DFT results

Compound & Symmetry & Method & Remark & Calculated smallest direct gap [eV] \\
\hline
PmCu2BS4 & Ama2, No. 40 & HSE06 & 4f levels left out & 1.69 \\